Computed values

We ran r2SCAN+rVV10 on one HCl molecule in fluorinated silicate glass (SiOF) containing 7 at.% F (Si36F8O68 cell) (solute at rest in its lowest-energy site in one amorphous cell, centred 3.23 Å from the nearest atom of the solute-free host, minimum solute–host separation r(H–F) = 2.10 Å) (remark: the glass is a bond-switching model) and found that its net molecular charge (Bader) is 0.02 e, its bond length r of the molecule is 1.285 Å, its maximum atomic displacement of the glass is 0.07 Å and its glass strain energy is 0.02 eV. When one CO molecule in SiO2 (amorphous, low density) (transition state with closest guest–host pair C···O at 2.85 Å, in one cell's bottleneck, bounded by a ring of 8 Si plus 8 O and centred 2.76 Å from the nearest atom of the glass without the guest) is calculated with r2SCAN+rVV10 (remark: the glass is a bond-switching model), the net molecular charge (Bader) is 0.00 e, the bond length r of the molecule is 1.135 Å, the maximum atomic displacement of the glass is 0.11 Å and the glass strain energy is 0.02 eV.